Simulation summary

ZrO₂(1̄11) (monoclinic, clean surface), C atom (in C12H10Co2O6; bonded to O, C and 2 Co) of reacted dicobalt hexacarbonyl tert-butylacetylene (rearranged), coverage = 0.75/nm2
functional: r2SCAN on r2SCAN+rVV10 geometries
remark: other products may be lower; less sure, as electrons probably drifted into a level that the hole pulls down
Bader charge of C with the core hole (hole charge included): -0.20 e
adsorbate's uptake of Bader electrons in response to core ionisation (overstates the charge transfer): 0.19

non-crystalline Ga-Zn oxide of metal composition Ga:Zn = 5:1, Ga atom (bonded to 4 O; 3.05 Å from the defect) at interstitial H (charge -1; as a hydroxyl; nearest metals Zn at 2.5 Å, Ga at 2.5 Å, Zn at 2.6 Å, Ga at 2.8 Å and Ga at 3.0 Å)
functional: r²SCAN
remark: such values missed their lab check; a learned potential made the glass; metals trap two of the electrons
C_Q (e²qQ/h) of ⁷¹Ga: -19.0 MHz
quadrupolar asymmetry parameter ηQ: 0.66